{"formula": "Nb", "sg": "Im-3m", "case": "vacancy of Nb, in the lowest form on its migration path", "xc": "r2SCAN", "remark": "the same calculation in PBEsol missed its lab check", "isotropic principal value of the elastic dipole (positive if it expands the crystal) [eV]": -8.4}
{"formula": "zinc-blende Si0.5Ge0.5", "case": "Zn interstitial, ordered alloy, at the energy minimum of the migration path", "xc": "PBEsol", "remark": "a rival form or path lies close; not checked against measurements", "isotropic principal value of the elastic dipole (positive if it expands the crystal) (charge +2, Fermi level at the valence band top) [eV]": 6.9}
{"formula": "MgO", "case": "Cu interstitial, at the energy minimum of the migration path", "xc": "PBEsol", "remark": "not checked against measurements", "isotropic principal value of the elastic dipole (positive if it expands the crystal) (charge +1, Fermi level at the valence band top) [eV]": 20.7}
{"formula": "Cu", "case": "W on a lattice site", "xc": "r2SCAN", "remark": "the same calculation in PBEsol missed its lab check", "isotropic principal value of the elastic dipole (positive if it expands the crystal) [eV]": 5.9}